Computed values

With TASK, we obtain for N on O's site near the interface of SiO2 on the polar faces of Al0.25Ga0.75N (2.5 Å into the amorphous SiO2 from interface 2, the N face, (000-1), of Al0.25Ga0.75N against SiO2, at a site bonded to 2 Si) (remark: one site in one model; the same calculation in HSE06 missed its lab check) a transition level above valence band of Al0.25Ga0.75N (+1/0) of 0.35 eV and a transition level above valence band of Al0.25Ga0.75N (0/-1) of 1.74 eV.

With r²SCAN, we obtain for O-vacancy defect near the interface between Al2O3 and Al0.25Ga0.75N(0001) (0.8 Å from interface 1 into the amorphous Al2O3 layer, Ga-polar Al0.25Ga0.75N(0001) in contact with a-Al2O3, site with 2 Al, 1 Ga nearest neighbours) (remark: one site in one model; a lower structure may be missing; the same calculation in HSE06 missed its lab check) a transition level above valence band of Al0.25Ga0.75N (+2/0) of 1.57 eV.

With r²SCAN, we obtain for an P atom on the Si site of a Si dangling bond backed by three N, near the interface of Si3N4 on the polar faces of Al0.25Ga0.75N (amorphous Si3N4 on Al0.25Ga0.75N(000-1) (N face), interface no. 2, 1.0 Å from the interface into the Si3N4) (remark: one site in one model; one charge is only metastable; the same calculation in HSE06 missed its lab check) a transition level above valence band of Al0.25Ga0.75N (0/-1) of 2.96 eV.